First-principles data

When a Hf atom (bonded to 4 O, and to 2 O of the surface) of intact adsorbed Hf(OtBu)4 on hydroxylated monoclinic HfO2(-111) surface (2.3 terminal OH/nm², 2.3 bridging OH/nm²) (surface concentration Γ = 0.57 nm⁻²) is calculated with HSE06 ΔSCF on r2SCAN+rVV10 geometries (remark: its lab check passed, but had no case like this; less sure for a transition metal in a compound), the core-level Hf 4f7/2 binding-energy shift (relative to the substrate's own line) is 0.08 eV.